According to DFT (r2SCAN), an In atom (bonded to 5 O; 3.83 Å from the defect) at an O vacancy holding two H (charge 0; as two H on metals; the missing O was bonded to 3 In and 1 Ga; nearest metals In at 2.1 Å, Ga at 2.2 Å, In at 2.4 Å, In at 2.4 Å and Ga at 3.7 Å) in amorphous In-Ga-Zn-O (In:Ga:Zn = 3:2:1) (remark: not checked against measurements; a learned potential made the glass; with the core hole its sign may differ) has an initial-state contribution to the In 1s binding energy shift from the average over In atoms in the defect-free film of -0.37 eV and an initial-state In 1s core-level binding energy shift relative to the same atom in the defect-free structure of -0.13 eV.

According to DFT (r2SCAN), an In atom (neighbours O at 2.11, 2.12, 2.14 and 2.36 Å; H at 1.78 Å; nearest metal Ga at 3.04 Å; 1.78 Å from the defect) at interstitial H (charge -1; as H on metal; nearest metals In at 1.8 Å, In at 2.0 Å, Ga at 2.4 Å, Ga at 3.3 Å and Ga at 3.6 Å) in amorphous indium-gallium oxide (2:1 In:Ga) (remark: not checked against measurements; a learned potential made the glass; usually not the lowest form at this charge; without the cell's charged background, about 0.2 eV higher per unit of positive charge; with the core hole its sign may differ) has an initial-state contribution to the In 1s binding energy shift from the average over In atoms in the defect-free film of 0.18 eV and an initial-state In 1s core-level binding energy shift relative to the same atom in the defect-free structure of -0.34 eV.

At the DFT (r2SCAN) level, an In atom (bonded to 6 O; to 7 O without the defect; 2.53 Å from the defect) at an O vacancy (charge 0; the missing O was bonded to 2 In and 2 Ga; nearest metals Ga at 1.5 Å, Ga at 1.7 Å, In at 2.5 Å, In at 2.7 Å and In at 3.6 Å) in amorphous indium-gallium oxide (3:1 In:Ga) (remark: not checked against measurements; a learned potential made the glass; with the core hole its sign may differ) shows an initial-state contribution to the In 1s binding energy shift from the average over In atoms in the defect-free film of -0.29 eV and an initial-state In 1s core-level binding energy shift relative to the same atom in the defect-free structure of 0.03 eV.